Simulation summary

| compound | case | method | remark | log10 k_des (s⁻¹) at 200 °C | log10 k_des (s⁻¹) at 300 °C | log10 k_des (s⁻¹) at 400 °C |
|---|---|---|---|---|---|---|
| adsorbed RuO2 on Al-terminated RuAl(100) | - | detailed balance with unit sticking on optB88-vdW//rev-vdW-DF2 | the same calculation in rev-vdW-DF2 missed its lab check on binding energies | -50.2 | -38.4 | -30.2 |
| SiHBr3(ads) on the mixed Mo–Si termination of tetragonal MoSi2(110) | - | detailed balance with unit sticking on RPBE//rev-vdW-DF2 | the same calculation in rev-vdW-DF2 missed its lab check on binding energies | 7.8 | 9.4 | 10.4 |
| NiF2 adsorbed on Ni-terminated δ-Ni2Si(100) (axes b < a < c) | - | detailed balance with unit sticking on optB88-vdW//rev-vdW-DF2 | the same calculation in rev-vdW-DF2 missed its lab check on binding energies; a pose with a barely broken bond is lower; some starts fell apart, so it may be short-lived | -13.1 | -8.0 | -4.4 |
| CH3I/Mo(111) | - | detailed balance with unit sticking on RPBE//rev-vdW-DF2 | the same calculation in rev-vdW-DF2 missed its lab check on binding energies | 10.8 | 11.5 | 11.9 |
| C2H6 adsorbed on Cu(111) | - | detailed balance with unit sticking on rev-vdW-DF2 | this method missed its lab check on binding energies | 11.8 | 12.0 | 12.1 |
| NO on the mixed nickel/silicon-terminated NiSi (111) surface | - | detailed balance with unit sticking on r²SCAN+rVV10//rev-vdW-DF2 | the same calculation in rev-vdW-DF2 missed its lab check on binding energies | -13.9 | -8.5 | -4.7 |
| Ru(tmm)(CO)3 adsorbed on Ru/Si-terminated CsCl-type RuSi(110) | tmm: trimethylenemethane | detailed balance with unit sticking on rev-vdW-DF2 | this method missed its lab check on binding energies | 12.1 | 12.8 | 13.3 |
| CH3CCN(CH3)CH3 on the mixed aluminum/nickel-terminated NiAl (110) surface | - | detailed balance with unit sticking on rev-vdW-DF2 | this method missed its lab check on binding energies | -3.6 | 0.5 | 3.3 |